Computed values

We ran PBEsol on ScInAlN₃ [I4mm, No. 107] (uniaxial strain ε = -1% along [110]) and found that its calculated smallest direct gap is 0.882 eV.